Within GGA-PBEsol, m-phase Hf0.5Zr0.5O2 (P21/c), uncompensated V_O site fraction 3.12% (film constrained in plane to the (111) net of the polar phase, biaxially strained by 0%, own lowest-energy orientation, alloy modeled by one Hf16Zr16O62 SQS) (remark: not checked against measurements; the monoclinic phase is strongly distorted) is found to have a calculated band gap (counting any defect levels) of 0.96 eV.